Computed values

formula	symmetry	method	result
tetragonal CuNi$_{4}$Pt$_{15}$	#123	r²SCAN	⟨q$_{Bader}$⟩(Ni) 0.56 e; ⟨q$_{Bader}$⟩(Pt) -0.18 e; ⟨q$_{Bader}$⟩(Cu) 0.50 e
tetragonal LaN$_{2}$STa	#99	r²SCAN	⟨q$_{Bader}$⟩(La) 1.93 e; ⟨q$_{Bader}$⟩(Ta) 2.51 e; ⟨q$_{Bader}$⟩(N) -1.61 e; ⟨q$_{Bader}$⟩(S) -1.23 e
triclinic EuNpO$_{4}$(OH)·H$_{2}$O	#2	r²SCAN	⟨q$_{Bader}$⟩(Eu) 2.13 e; ⟨q$_{Bader}$⟩(Np) 2.84 e; ⟨q$_{Bader}$⟩(O) -1.14 e; ⟨q$_{Bader}$⟩(H) 0.62 e
Ba3Pd4Ge2	C2/m	r²SCAN	⟨q$_{Bader}$⟩(Ba) 1.21 e; ⟨q$_{Bader}$⟩(Pd) -0.72 e; ⟨q$_{Bader}$⟩(Ge) -0.36 e
Bi6SnSe10	R-3m	r2SCAN+rVV10	⟨q$_{Bader}$⟩(Bi) 1.10 e; ⟨q$_{Bader}$⟩(Sn) 0.96 e; ⟨q$_{Bader}$⟩(Se) -0.75 e
tetragonal MgP$_{2}$Sn	#122	r²SCAN	⟨q$_{Bader}$⟩(Mg) 1.62 e; ⟨q$_{Bader}$⟩(Sn) 1.05 e; ⟨q$_{Bader}$⟩(P) -1.34 e
tetragonal MgNi$_{2}$Y$_{3}$	#123	r²SCAN	⟨q$_{Bader}$⟩(Y) 1.35 e; ⟨q$_{Bader}$⟩(Mg) -0.54 e; ⟨q$_{Bader}$⟩(Ni) -1.76 e
orthorhombic CdCsCuS$_{2}$	#67	r2SCAN+rVV10	⟨q$_{Bader}$⟩(Cs) 0.81 e; ⟨q$_{Bader}$⟩(Cu) 0.34 e; ⟨q$_{Bader}$⟩(Cd) 0.85 e; ⟨q$_{Bader}$⟩(S) -1.00 e
CsCoCl3	P63/mmc	r2SCAN+U+rVV10	⟨q$_{Bader}$⟩(Cs) 0.88 e; ⟨q$_{Bader}$⟩(Co) 1.25 e; ⟨q$_{Bader}$⟩(Cl) -0.71 e
orthorhombic C$_{10}$H$_{8}$ClN	#29	r2SCAN+rVV10	⟨q$_{Bader}$⟩(C) 0.10 e; ⟨q$_{Bader}$⟩(H) 0.06 e; ⟨q$_{Bader}$⟩(N) -1.29 e; ⟨q$_{Bader}$⟩(Cl) -0.24 e
monoclinic F$_{4}$MoNa$_{2}$O$_{2}$	#14	r²SCAN	⟨q$_{Bader}$⟩(Na) 0.91 e; ⟨q$_{Bader}$⟩(Mo) 2.93 e; ⟨q$_{Bader}$⟩(O) -0.87 e; ⟨q$_{Bader}$⟩(F) -0.75 e
BaSr2Zn3	P4/mmm	r²SCAN	⟨q$_{Bader}$⟩(Ba) 1.02 e; ⟨q$_{Bader}$⟩(Sr) 1.23 e; ⟨q$_{Bader}$⟩(Zn) -1.16 e
orthorhombic BrPoSc	#59	r2SCAN+rVV10	⟨q$_{Bader}$⟩(Sc) 1.72 e; ⟨q$_{Bader}$⟩(Po) -1.02 e; ⟨q$_{Bader}$⟩(Br) -0.70 e
MgNi2Pd8	P-1	r²SCAN	⟨q$_{Bader}$⟩(Mg) 1.61 e; ⟨q$_{Bader}$⟩(Ni) 0.36 e; ⟨q$_{Bader}$⟩(Pd) -0.29 e
monoclinic Cu$_{3}$OPSe$_{3}$	#8	r²SCAN	⟨q$_{Bader}$⟩(Cu) 0.47 e; ⟨q$_{Bader}$⟩(P) 1.43 e; ⟨q$_{Bader}$⟩(O) -1.46 e; ⟨q$_{Bader}$⟩(Se) -0.46 e
filled skutterudite BaRu$_{4}$Sb$_{12}$	-	r²SCAN	⟨q$_{Bader}$⟩(Ba) 1.27 e; ⟨q$_{Bader}$⟩(Ru) -0.51 e; ⟨q$_{Bader}$⟩(Sb) 0.06 e
tetragonal B$_{2}$MgRu$_{5}$Ta$_{2}$	#127	r²SCAN	⟨q$_{Bader}$⟩(Mg) 1.57 e; ⟨q$_{Bader}$⟩(Ta) 1.46 e; ⟨q$_{Bader}$⟩(Ru) -0.80 e; ⟨q$_{Bader}$⟩(B) -0.25 e
tetragonal Pd$_{4}$Pt$_{4}$Rh	#139	r²SCAN	⟨q$_{Bader}$⟩(Rh) 0.27 e; ⟨q$_{Bader}$⟩(Pd) 0.08 e; ⟨q$_{Bader}$⟩(Pt) -0.15 e
LaZnSbO	P4/nmm	r²SCAN	⟨q$_{Bader}$⟩(La) 2.00 e; ⟨q$_{Bader}$⟩(Zn) 0.36 e; ⟨q$_{Bader}$⟩(Sb) -1.00 e; ⟨q$_{Bader}$⟩(O) -1.36 e
cubic Cs$_{4}$PaS$_{12}$U$_{3}$	#229	r2SCAN+rVV10	⟨q$_{Bader}$⟩(Cs) 0.81 e; ⟨q$_{Bader}$⟩(Pa) 2.34 e; ⟨q$_{Bader}$⟩(U) 2.18 e; ⟨q$_{Bader}$⟩(S) -1.01 e
orthorhombic Ba$_{2}$Ge$_{3}$Pt	#69	r²SCAN	⟨q$_{Bader}$⟩(Ba) 1.29 e; ⟨q$_{Bader}$⟩(Pt) -1.16 e; ⟨q$_{Bader}$⟩(Ge) -0.47 e
monoclinic Au$_{2}$Ba$_{4}$Bi$_{5}$	#10	r2SCAN+rVV10	⟨q$_{Bader}$⟩(Ba) 1.29 e; ⟨q$_{Bader}$⟩(Au) -0.84 e; ⟨q$_{Bader}$⟩(Bi) -0.70 e
tetragonal La$_{4}$SbSn$_{2}$	#122	r²SCAN	⟨q$_{Bader}$⟩(La) 1.36 e; ⟨q$_{Bader}$⟩(Sn) -1.84 e; ⟨q$_{Bader}$⟩(Sb) -1.74 e
monoclinic Br$_{6}$Rb$_{2}$SnTl$_{2}$	#12	r2SCAN+rVV10	⟨q$_{Bader}$⟩(Rb) 0.84 e; ⟨q$_{Bader}$⟩(Tl) 0.67 e; ⟨q$_{Bader}$⟩(Sn) 1.19 e; ⟨q$_{Bader}$⟩(Br) -0.70 e
La3YAu4	P4/mmm	r²SCAN	⟨q$_{Bader}$⟩(La) 1.48 e; ⟨q$_{Bader}$⟩(Y) 1.75 e; ⟨q$_{Bader}$⟩(Au) -1.55 e
monoclinic Ni$_{4}$RhW	#12	r²SCAN	⟨q$_{Bader}$⟩(W) 0.84 e; ⟨q$_{Bader}$⟩(Ni) -0.10 e; ⟨q$_{Bader}$⟩(Rh) -0.43 e
Tb4Ni13C4	Cmmm	r²SCAN	⟨q$_{Bader}$⟩(Tb) 1.59 e; ⟨q$_{Bader}$⟩(Ni) -0.19 e; ⟨q$_{Bader}$⟩(C) -0.98 e
tetragonal Ca$_{5}$Sn$_{3}$	#140	r²SCAN	⟨q$_{Bader}$⟩(Ca) 1.33 e; ⟨q$_{Bader}$⟩(Sn) -2.22 e
rhombohedral BS$_{2}$Tl	#167	r2SCAN+rVV10	⟨q$_{Bader}$⟩(Tl) 0.64 e; ⟨q$_{Bader}$⟩(B) 1.77 e; ⟨q$_{Bader}$⟩(S) -1.21 e
orthorhombic AsPd$_{14}$Sb	#38	r²SCAN	⟨q$_{Bader}$⟩(Pd) -0.07 e; ⟨q$_{Bader}$⟩(Sb) 0.76 e; ⟨q$_{Bader}$⟩(As) 0.21 e
Sc3Zr4Al	Immm	r²SCAN	⟨q$_{Bader}$⟩(Sc) 1.14 e; ⟨q$_{Bader}$⟩(Zr) -0.43 e; ⟨q$_{Bader}$⟩(Al) -1.72 e
rhombohedral IO$_{6}$Sr$_{3}$	#148	r²SCAN	⟨q$_{Bader}$⟩(Sr) 1.61 e; ⟨q$_{Bader}$⟩(I) 3.05 e; ⟨q$_{Bader}$⟩(O) -1.31 e